{"compound": "monoclinic Ag2CdGeSeTe3", "space_group": "Cm", "system": "vacant Cd site (VCd), growth conditions most conducive to defect formation", "method": "r2SCAN+rVV10 with HSE06 band edges", "formation energy with Fermi level at valence band top (charge +2) [eV]": 2.10, "formation energy with Fermi level at valence band top (charge 0) [eV]": 1.30, "formation energy with Fermi level at valence band top (charge -1) [eV]": 1.43, "formation energy with Fermi level at valence band top (charge -2) [eV]": 1.60}
{"compound": "orthorhombic Al4BaS7", "space_group": "Pmn2_1", "system": "Mg incorporated on the Al sublattice (MgAl), 4b lattice site, (x, y, z) = (0.25, 0.18, 0.42), growth limit where this defect forms most easily", "method": "r2SCAN with HSE06 band edges", "remark": "further charges may be stable", "formation energy with Fermi level at valence band top (charge +1) [eV]": 1.96, "formation energy with Fermi level at valence band top (charge 0) [eV]": 1.65, "formation energy with Fermi level at valence band top (charge -1) [eV]": 2.43}